| Crystal | Symmetry | Case | Theory | Result | lab value |
|---|---|---|---|---|---|
| o'-P2O5 | - | - | HSE06+D3 | K_HSE06 47 GPa; shear modulus (HSE06) 42 GPa; Young's modulus calculated with HSE06 97 GPa | P2O5 (amorphous): bulk modulus 24.8 GPa (293 K), shear modulus 12.1 GPa, Young's modulus 31.3 GPa (293 K) |
| rhombohedral HfZr2C | R-3m, #166 | - | r2SCAN | volumetric mass density 8.34 g cm⁻³; ΔE vs. competing phases 38 meV/atom; cohesive energy (E_coh) 6.88 eV atom⁻¹; density of states at the Fermi energy 0.50 per eV per atom | - |
| cubic Co6PdPt | Fm-3m, #225 | (110)-oriented surface | r2SCAN | γ_surf 2.31 J m⁻² | - |
| monoclinic Ce2MnSe4 | P2_1, #4 | - | r2SCAN | mean atomic volume 26.9 Å3/atom | - |
| orthorhombic RuSiO4 | Cmcm, #63 | - | r2SCAN | net magnetization 0.00 Bohr magnetons per atom | - |
| MnVO3-I | - | - | r2SCANh | formation enthalpy -2.50 eV atom⁻¹ | - |
| cubic W5O12 | P2_13, #198 | - | r2SCAN+U | formation enthalpy -2.02 eV atom⁻¹ | - |
| orthorhombic Y3PdH5 | Pmmm, #47 | - | r2SCAN | shear modulus μ 43 GPa; Young's modulus 112 GPa | - |